{"compound": "MoReS3Se", "space_group": "Pmn21", "system": "sheet, 2 layers", "method": "DFT-LDA", "D(E) averaged from about 0.2 eV below to about 0.2 eV above EF [states/eV per atom]": 0.458}
{"compound": "Pb₃Cd₂S₃Te₂", "space_group": "Cm", "system": "neutral Pb-on-Te antisite (site 1 of 2), 30-atom cell", "method": "GGA-PBE", "calculated gap between the highest occupied and lowest unoccupied levels [eV]": 0.000}